First-principles data

Task: estimate the HSE06 result for Ni3Au2CuSn2 (Pm).
Answer: average DOS within approximately ±0.4 eV of the Fermi level 0.363 states/eV per atom

Q: What does r2SCAN+rVV10 give for In substituting for Sn in MgCu2SnTe4 (I-42m) (1 in 4)?
A: The substitutional energy is -0.4 eV.

Q: What does TM give for IrNi5Zn4 (110) (P4/mmm) (7.4 Å film)?
A: The work function φ is 4.8 eV.

Task: estimate the MACE-MPA-0+D3(BJ) (machine-learned potential) result for a neutral N monovacancy (v_{N}) in VNCl4 (P-1) (36-atom cell, from the pure elements).
Answer: formation energy -1.1 eV

Q: What does PBEsol give for the (001) surface of Ta2WMo8 (C2/m) (20.5 Å film)?
A: The average DOS within approximately ±0.2 eV of the Fermi level is 0.692 states/eV per atom.

Q: What does r2SCAN give for the (100) surface plane of rammelsbergite (nickel diarsenide) (Pnnm) (11.8 Å film)?
A: The average DOS within approximately ±0.2 eV of the Fermi level is 0.299 states/eV per atom.

Q: What does r2SCAN+rVV10 give for Ti2TaGe6 (C222)?
A: The average DOS within approximately ±0.4 eV of the Fermi level is 0.323 states/eV per atom.

Q: What does HSE06 give for the (100) surface of avogadrite (KBF4) (Pnma) (13.0 Å film)?
A: The surface energy σ is 0.2 J/m².

Q: What does HSE06 give for a neutral Ge monovacancy (V_{Ge}) (site 1 of 2) in Ge2Si3C3 (Pm) (32-atom cell, from the pure elements) (remark: doubtful: it includes the strain energy of another functional's geometry)?
A: The formation energy is -0.3 eV.

Task: estimate the PBEsol result for a neutral Sc monovacancy (V_{Sc}) (11-fold site) in Sc6Sn2Ge (P31m) (27-atom cell).
Answer: average DOS within approximately ±0.4 eV of the Fermi level 1.313 states/eV per atom

Task: estimate the r2SCAN+SOC result for a neutral In monovacancy (V_{In}) (next to 3 Ag, 5 Au and 4 In) in Au5Ag4In3 (Cm) (36-atom cell, from the pure elements) (remark: doubtful: it includes the strain energy of another functional's geometry).
Answer: formation energy 0.7 eV

Task: estimate the PBEsol result for a Na-for-Ta substitution (Na_{Ta}) in trirutile zinc tantalate (1 in 8).
Answer: computed largest spacing between adjacent energy levels near the Fermi level 2.765 eV and computed energy gap between occupied and unoccupied states 0.000 eV
Experiment gives undoped ZnTa2O6 (Pbcn) a band gap of 4.36 eV.